Simulation summary

the reaction CH3* → CH2* + H* on Ru(10-15) precovered with 7.4 CH3 per nm², 1.35 nm² cell; harmonic transition-state theory on optB88-vdW//rev-vdW-DF2 (remark: the same calculation in rev-vdW-DF2 missed its lab check on clean surfaces' barriers); decadic logarithm of the forward rate coefficient in s⁻¹ at 200 °C: 9.2; decadic logarithm of the forward rate coefficient in s⁻¹ at 300 °C: 9.8; decadic logarithm of the forward rate coefficient in s⁻¹ at 400 °C: 10.3; log10 of the reverse rate constant in s⁻¹ at 300 °C, per site at unit coverages: 7.8